Calculated properties

Calculations on titanium vanadium molybdenum nitride (TiVMo₂N₂) (space group No. 44) with PET-OMAD-S (machine-learned potential) yield a lowest ω_opt(Γ) (< 0 if imaginary) of 181.3 1/cm.